* baddeleyite-type HfO₂, point defect Mo_Hf, charge -2, spin 1, about C1 symmetry, nucleus: O with 2 Hf at 1.98 to 2.07 Å and 1 Mo at 2.17 Å, 2.17 Å from the atom with the most spin: PBEsol on HSE06 geometries (remark: this charge is never the stable one) isotropic ¹⁷O hyperfine coupling a 2.72 MHz, axial ¹⁷O hyperfine coupling b (A∥ = a + 2b) -1.25 MHz, quadrupole coupling eQVzz/h of ¹⁷O -1.90 MHz, net spin on the atom (in its Voronoi cell) 0.033 electrons
* alpha-quartz SiO₂ (space group P3₂21, #154), (P_Si–V_Si) defect complex, charge 0, spin 1/2, about C1 symmetry, nucleus: O with 1 O at 1.33 Å, part of the defect and with the most spin: HSE isotropic ¹⁷O hyperfine coupling a -45.5 MHz, axial ¹⁷O hyperfine coupling b (A∥ = a + 2b) -122 MHz, quadrupole coupling eQVzz/h of ¹⁷O 20.2 MHz, field-gradient asymmetry η 0.52, net spin on the atom (in its Voronoi cell) 0.728 electrons, net s spin on the atom (in its PAW sphere) 0.011 electrons